Simulation summary

Within MACE-MPA-0 (machine-learned potential), SrPbRu2O6 [Pmma] (Pmma order with 67% unlike pairs) is found to have a frequency of the highest optical mode at Γ in the computed cell of 551.7 cm-1 and an energy relative to the ordered Imm2 structure of -6.051 meV atom⁻¹.

Within PET-OMat-S (machine-learned potential), Al4SbAs3 [P-43m] is found to have a Vickers hardness H_V from an empirical formula of 5.393 GPa, a longitudinal wave speed c_L in a polycrystal of 5.403 km s⁻¹, a polycrystalline transverse sound velocity of 3.086 km s⁻¹ and an elastic Debye temperature θ_D of 348.5 K.

CaO2Zn [Cm, monoclinic] was studied in DFT-PBE, where its calculated density equals 3.940 g/cm³, its mean nearest-neighbour distance equals 2.052 Å, its a-axis length equals 11.74 Å, its length of lattice vector b equals 3.590 Å, its lattice parameter c equals 6.451 Å and its lattice angle β of the conventional cell equals 121.5 °.

ordered In0.75Al0.25N [Pm, monoclinic] was studied in optB88-vdW, where its m_h* (harmonic average over directions) equals 0.185 m₀.